Calculated properties

Q: What does DD-PBE0 on HSE06 geometries give for Hf on Zr's site next to La on Zr's site in monoclinic ZrO2 [P21/c] (charge 0, spin 1/2, about C1 symmetry, nucleus: Zr with 7 O at 2.04 to 2.25 Å, 3.19 Å from the atom with the most spin) (remark: a lower, rearranged state exists; the isotropic part is numerically unsure by about 3 MHz; the isotropic part lacks core polarization)?
A: The isotropic ⁹¹Zr HFCC is 4.34 MHz.

Q: What does HSE06 on r2SCAN geometries give for a Ga atom (bonded to 5 O; 3.35 Å from the defect) at an O vacancy holding two H (charge +2; as one H on metal and a hydroxyl; the missing O was bonded to 1 Ga and 3 Zn; nearest metals Zn at 1.8 Å, Zn at 1.9 Å, Ga at 2.2 Å, Zn at 2.9 Å and Ga at 3.3 Å) in amorphous In-Ga-Zn oxide (In:Ga:Zn = 1:3:2) (remark: such values missed their lab check; a learned potential made the glass; the sign means little, as η is near 1)?
A: The NQCC C_Q for Ga-71 is 8.1 MHz.

Task: estimate the rev-vdW-DF2 result for the band of the O-H stretch of OH bonded to Hf (one mode per cell) at the reacting site after the step (O)2Hf(NEtMe)2* + H2O → (O)2Hf(NEtMe)(OH)* + HNEtMe (earlier: Hf(NEtMe)4 binds at O-H and loses NEtMe as HNEtMe, then the grafted group loses NEtMe as HNEtMe to another O-H) on a-SiO2 terminated by OH at an areal density of 4.1 nm⁻² (cell covering 1.5 square nanometres) (remark: such values missed their lab check in r2SCAN+rVV10; one small patch, and a learned potential made the glass; the product may have lower forms).
Answer: ν̃_harm 3777 cm^-1

Task: estimate the rev-vdW-DF2 on r2SCAN+rVV10 geometries result for one Kr atom in amorphous La2Si2O7 (at one cell's bottleneck, centred 1.98 Å from the nearest atom of the undisturbed glass, closest contact Kr to O 2.78 Å) (remark: not checked against measurements; a learned potential made the glass; bonds of the glass change; the gas only turns or shifts at the saddle; a lower path may be missing; counted from a lower form of the glass).
Answer: energy barrier for diffusion along the easiest path through the glass (highest point minus lowest-energy site) 2.87 eV

Task: estimate the HSE result for a Co(Si) center in orthorhombic N2 O1 Si2 [No. 36] (charge -1, spin 2, about C1 symmetry, nucleus: Si with 1 O at 1.63 Å and 3 N at 1.68 to 1.74 Å, 3.06 Å from the atom with the most spin) (remark: the isotropic part lacks core polarization).
Answer: smallest-magnitude principal value of the ²⁹Si hyperfine tensor -1.23 MHz, intermediate-magnitude principal value of the ²⁹Si hyperfine tensor -1.86 MHz and ²⁹Si A-tensor eigenvalue of greatest magnitude -3.29 MHz

Task: estimate the PBE0-D4//rev-vdW-DF2 result for solid Gd(C5Me5)2(C6H8N) (C6H8N has SMILES Cc1ccc(C)[n-]1) (molecular solid, space group: P21/c, formula units per primitive cell: 4, packing: hypothetical, from the Y analog) (remark: the same calculation in rev-vdW-DF2 missed its lab check on differences between like compounds).
Answer: electronic energy change on sublimation (no vibrational terms) 125.0 kJ mol⁻¹, latent heat of sublimation at 298 K, estimated by subtracting 2RT from the static energy 120.1 kJ mol⁻¹ and D4 vdW part of the vibrationless sublimation energy 145.4 kJ mol⁻¹

Task: estimate the rev-vdW-DF2 on r2SCAN+rVV10 geometries result for the reaction Se-Se + HBr → Se-Br + H-Se of one molecule with one Se-Se bond in amorphous GeSe2 (at one 2.35 Å bond picked as typical, with the attacked Se bonded to 1 Se and 1 Ge, and the leaving Se to 1 Se and 1 Ge at an angle of 91° to the bond) (remark: barely checked against measurements; a learned potential made the glass; probably about 0.2 eV too low, to judge by coupled cluster on molecules).
Answer: barrier height from the molecule's lowest-energy configuration adjacent to the bond 1.06 eV

Task: estimate the HSE result for Hg on Mg's site in MgO [Fm-3m] (charge +2, spin 1, about Oh symmetry, nucleus: Mg with 6 O at 2.05 to 2.16 Å, 3.05 Å from the atom with the most spin, mean of 12 alike) (remark: the isotropic part lacks core polarization).
Answer: smallest-magnitude principal value of the ²⁵Mg hyperfine tensor 0.42 MHz, ²⁵Mg HFC principal component A_ii (middle in magnitude) 0.56 MHz and magnesium-25 hyperfine interaction along the principal axis of strongest coupling 0.66 MHz